DFT results

HSE06 on r2SCAN geometries predicts that a Ga atom (neighbours O at 1.84, 1.87 and 1.92 Å; H at 1.60 Å; nearest metal Ga at 3.07 Å; 1.6 Å from the defect) at interstitial H (charge -1; as H on metal; nearest metals Ga at 1.6 Å, Zn at 2.1 Å, Ga at 3.2 Å, Zn at 3.4 Å and In at 3.7 Å) in a-InGaZnO4 at a low density of 4.75 g/cm³ (remark: such values missed their lab check; a learned potential made the glass; usually not the lowest form at this charge) has a C_Q (e²qQ/h) of ⁷¹Ga of 15.1 MHz and an electric field gradient asymmetry parameter of 0.74.